* Na5Br4Cl (Immm): r²SCAN + SOC r2SCAN gap with the coupling 4.98 eV
* C12H12AgNO3S (P21): r²SCAN + SOC r2SCAN gap with the coupling 2.66 eV